DFT results

| Formula | System | Method | Remark | Energy relative to adsorbed N [eV] |
|---|---|---|---|---|
| nitrogen interstitial in the subsurface region of NiAl(100) (Al-terminated) | N in its lowest-energy position at 2.15–4.3 Å depth, 1.5 atoms nm⁻² | rev-vdW-DF2 | this method missed its lab check on pure metals | 2.59 |